formula & symmetry & case & theory & result \\
\hline
monoclinic InV5O8 & C2/m & - & r2SCAN & compression modulus 43 GPa \\
hexagonal Mn2AlB & P6_3/mmc & - & r2SCAN & shear modulus μ 88 GPa; tensile modulus 206 GPa \\
B-V2O5 & C2/c & (100) surface & r2SCAN+U+rVV10 & E_surf 0.64 J/m^2 \\
Lu8Nb8O31 & P1 & - & r2SCAN & average volume per atom 12.1 A^3/atom \\
monoclinic Nb15O37 & C2/m & - & r2SCAN & total magnetic moment per atom 0.00 μ_B/atom \\
orthorhombic Pb2GeO6 & Pbcn & - & SCAN & crystal density 8.72 g cm⁻³; electronic density of states at the Fermi level N(E_F) 0.01 per eV per atom \\
cubic Zr3Ni6Si2(110) & Im-3m & - & r2SCAN & E_surf 2.20 J/m^2 \\
CdIn2As2Te & P3m1 & - & r2SCAN+rVV10 & compression modulus 53 GPa \\